[r²SCAN] Cu2ZnSn0.375Ge0.625S4 (I-4, #82), random alloy: volume = 19.0 Å³ per atom
[r2SCAN+rVV10 with HSE06 band edges] KLaTe2 (R-3m), N on Te's site, in the growth that favours it most: formation energy at the VBM for charge state +2 = 1.80 eV, formation energy at the VBM for charge state +1 = 1.82 eV, formation energy at the VBM for charge state 0 = 1.89 eV, formation energy at the VBM for charge state -1 = 2.25 eV